[r2SCAN+rVV10] Ge2InSb in I-42d (remark: without scattering by electrons; metallic, and in good metals electrons carry most of the heat; the lattice part leaves out scattering by electrons, so may be too high): phononic thermal conductivity κ_ph parallel to the crystallographic a axis at 300 K from the BTE at the r2SCAN level = 17.44 W/mK, BTE-calculated b-direction phonon thermal conductivity κ_ph at 300 K in r2SCAN = 17.44 W/mK, lattice thermal conductivity κ_L in the c direction at 300 K from the phonon BTE with the r2SCAN functional = 16.20 W/mK, average lattice thermal conductivity κ_L at 300 K without isotope scattering (Boltzmann transport equation, r2SCAN) = 17.44 W/mK, highest principal lattice thermal conductivity (LTC) at 300 K from an r2SCAN phonon BTE calculation = 17.44 W/mK